lanthanum beryllate (space group C2/c) by r²SCAN shifted to the HSE06 gap → refractive index at 589 nm (at 34° from a) 1.98, refractive index at 589 nm (along b) 2.01, refractive index at 589 nm (at 32° from c) 2.04
Ba4As2IBr (space group P2/m) by r²SCAN+rVV10 shifted to the HSE06 gap → refractive index at 589 nm (nearly perpendicular to the ab plane) 2.72, refractive index at 589 nm (along b) 2.74, refractive index at 589 nm (at 4° from a) 2.75
LaLu3S6 (space group P21/m) by r²SCAN shifted to the HSE06 gap → refractive index at 589 nm (at 9° from a) 2.66, refractive index at 589 nm (along b) 2.69, refractive index at 589 nm (nearly perpendicular to the ab plane) 2.69
Cd<sub>2</sub>TeSe (space group P3m1) by r²SCAN+rVV10 shifted to the HSE06 gap → refractive index at 589 nm (across c) 2.73, refractive index at 589 nm (along c) 2.79
MgAm2(BO3)2 (space group C2/m) by r²SCAN shifted to the HSE06 gap → refractive index at 589 nm (at 8° from c) 2.37, refractive index at 589 nm (along b) 2.47, refractive index at 589 nm (nearly perpendicular to the bc plane) 2.75
K<sub>3</sub>La<sub>2</sub>BiS<sub>6</sub> (space group C2/m) by r²SCAN shifted to the HSE06 gap with spin–orbit coupling → refractive index at 589 nm (perpendicular to the ab plane) 2.37, refractive index at 589 nm (along b) 2.60, refractive index at 589 nm (along a) 2.60
K2ZnSnSe4 (space group I-42m) by r²SCAN+rVV10 shifted to the HSE06 gap → refractive index at 589 nm (across c) 2.44, refractive index at 589 nm (along c) 2.76
Tl<sub>2</sub>CaSnO<sub>6</sub> (space group R3) by r²SCAN shifted to the HSE06 gap → refractive index at 589 nm (across c) 2.43, refractive index at 589 nm (along c) 2.36